Computed values

- InGaZnO4 (amorphous, quench rate = 270 K/ps), O atom (bonded to 3 In; 2.94 Å from the defect) at an O vacancy (charge +2; the missing O was bonded to 1 In, 1 Ga and 1 Zn; nearest metals Zn at 2.0 Å, In at 2.3 Å, Ga at 2.5 Å, Zn at 3.1 Å and In at 3.3 Å): DFT (r2SCAN) (remark: such values missed their lab check; a learned potential made the glass) oxygen-17 quadrupolar coupling C_Q 5.03 MHz, quadrupolar asymmetry 0.50
- zinc-blende GeSi in F-43m, Bi on Ge's site, ordered model, charge +1: DFT (r2SCAN) isotropic on-site force constant of Bi 11.8 eV/Å²